Calculated properties

At the DFT-LDA level, tetragonal AsBrNaY [P4/mmm, tetragonal] (-1% biaxial strain parallel to (001)) (remark: doubtful) shows an electronic density of states near the Fermi level (within about 0.2 eV) of 0.034 states/eV per atom. At the DFT (PBE) level, a sheet of SnScSbTe4 shows an electron effective mass of 0.21 m₀.